Computed values

formula, symmetry, method, remark, result
BaSrAuGe3, Fmmm, r2SCAN, -, calculated Eg 0.00 eV
Sc₂Ti₃Ge₄, "P2₁/c, #14", r2SCAN, -, total magnetic moment per atom 0.18 Bohr magnetons per atom
SrHfGeO5, C2/c, r2SCAN, -, volumetric mass density 6.22 g/cc; signed distance to the hull of all other phases (positive above) -16 meV/atom; crystal binding energy relative to isolated atoms 6.30 eV per atom
Bi2CoFeO6, P4mm, r2SCAN, -, largest atomic magnetic moment 3.58 μ_B; Js 0.00 T; energy of the lowest non-ferromagnetic order relative to the ferromagnetic state -198 meV per magnetic atom
BaCuGa2, Cmcm, r2SCAN+rVV10, -, volume 22.4 A^3/atom
Li₄Mn₃Cl₁₀, "Cm, #8", r2SCAN+U+rVV10, the magnetic order is undecided, total magnetic moment per atom 0.15 Bohr magnetons per atom
MgBe2Se3, Cc, evGW0 from r2SCAN, -, lowest direct quasiparticle bandgap at the evGW₀ level 4.79 eV
NaCaRhH₆, "F-43m, #216", HSE06, -, calculated direct band gap 4.75 eV
Al₂MoO₆, "P4₂/mnm, #136", r2SCAN, -, volumetric mass density 4.74 g/cc; signed distance to the hull of all other phases (positive above) 58 meV/atom; crystal binding energy relative to isolated atoms 6.03 eV per atom
Pd₂Bi, "I4/mmm, #139", r2SCAN, -, formation energy per atom -0.23 eV per atom
Sc2Mo, Cmcm, r2SCAN, -, volume 21.1 A^3/atom
La₄Pt₃Te, "P6₃/mmc, #194", r2SCAN+rVV10, -, G 30 GPa; elastic modulus 79 GPa